{"compound": "CH₃NCNCH₃(ads) → CH₃NCNCH₂(ads) + H(ads) on Si-terminated CoSi₂(111)", "method": "optB88-vdW//rev-vdW-DF2", "remark": "not checked against measurements", "ΔE_rxn (species adsorbed separately) [eV]": 0.86}
{"compound": "a-SiO₂/(001) β-Ga₂O₃ heterostructure", "system": "Si atom (bonded to 4 O at 1.60 to 1.68 Å; 0.4 Å into the amorphous SiO2 from the interface) in a stack", "method": "HSE06 ΔSCF", "remark": "atoms' shifts narrowly missed their lab check; one small model of the interface; the frozen core made Si's shifts 12% too large in test molecules", "Si 2p core-level shift with respect to the mean binding energy in the a-SiO₂ interior [eV]": -0.43}
{"compound": "Si", "system": "Wᵢ diffusion, path: the lowest for long-range travel, charge +1", "method": "r²SCAN", "remark": "a change of spin could lower the barrier; this method missed its lab check", "migration volume (positive if pressure raises the barrier) [Å3]": 12.2, "biaxial strain sensitivity of the activation energy for migration, (001) plane, tension positive [meV/%]": -93, "min. dE_m/dε over orientations (uniaxial stress ∥ [110], tensile ε > 0) [meV/%]": -53, "upper limit over orientations of the slope of hopping barrier versus tensile strain, uniaxial loading along [110] [meV/%]": -34}
{"compound": "an extra W atom in amorphous MoN", "system": "relaxed from the largest voids, mean over sites", "method": "r²SCAN", "remark": "a learned potential made the glass", "Bader effective charge of W at its stable site, positive for electron loss [e]": 1.67, "Bader atomic volume of W in the relaxed resting position [Å3]": 11.9, "atomic magnetic moment of W at a local energy minimum [Bohr magnetons]": 0.0, "nearest-neighbour distance from W at its equilibrium position [Å]": 2.02}
{"compound": "Zr-substituted wurtzite GaN (cation-site fraction 6.25%) with compensating cation vacancies (cation-site fraction 2.08%)", "system": "no applied stress, one SQS realization with cell contents Ga₄₄Zr₃N₄₈", "method": "r²SCAN", "remark": "not checked against measurements", "electromechanical coupling coefficient k_t² [%]": 2.1}
{"compound": "SnCuLa", "space_group": "P6₃/mmc, No. 194", "system": "at the r2SCAN equilibrium geometry", "method": "HSE", "mean Fermi velocity v_F [×10⁵ m/s]": 6.45}
{"compound": "monoclinic HfO2", "space_group": "P21/c", "system": "Li on Hf's site, net spin 2 μB at charge +1 and 1 μB at charge 0", "method": "HISS", "remark": "the same atoms are lower as another defect; from an extrapolated curve; such barriers missed their lab check, and real ones can be far lower", "height of the crossing point above the initial-state minimum in the configuration coordinate diagram, electron capture at q = +1 [eV]": 2.16, "E_b (Marcus), electron capture, q = +1 [eV]": 2.18}
{"compound": "SiH2(NEt2)2 adsorbed on amorphous SiO2 with 4.1 OH per nm²", "system": "coverage 0.69 per nm², intact", "method": "RPBE-D3//r²SCAN+rVV10", "remark": "the same calculation in r2SCAN+rVV10 missed its lab check; one small patch, and a learned potential made the glass; the surface is metastable, as it has a lower form", "E_ad (negative values indicate attraction to the surface) [eV]": -1.12}
{"compound": "TS2 (Si(OH)F₂-OSiH₃ + HCl, Si–O cleavage, SiO₂ cluster model, aq.)", "system": "3 further explicit waters, etchant at 1 mol/L, its parts already together, associative path; at this point: Si-O breaks and H transfer", "method": "B3LYP-D4/C-PCM", "Si–O distance to the leaving group [Å]": 2.298, "magnitude of the imaginary wavenumber [cm⁻¹]": 120}
{"compound": "CH₃C(O)CHCHCHC adsorbed on the Ru (0001) facet", "method": "rev-vdW-DF2", "remark": "this method missed its lab check", "reaction energy to form it from the gases CH₄, H₂O and H₂ [eV]": 4.53}
{"compound": "gaseous NiCp(OH)⁻", "system": "anion of: (cyclopentadienyl)(hydroxo)nickel", "method": "ωB97M-V//ωB97X-D3(BJ)", "lowest-energy spin multiplicity": 2}
{"compound": "AlN", "system": "missing aluminum atom next to beryllium substituting for aluminum, net magnetization 1 μB (q = +1), 0 μB (q = 0), metastable geometry for q = +1", "method": "HISS + one-dimensional multiphonon theory with HSE06 coupling", "remark": "the same atoms are lower as another defect; may be a broken-symmetry spin state; the spin is unsure; near or past the s-wave limit, so it only shows fast capture; such values missed their lab check badly, and real capture can be far faster", "direct MPE hole capture cross section at 300 K (initial charge 0) [cm²]": 4e-14}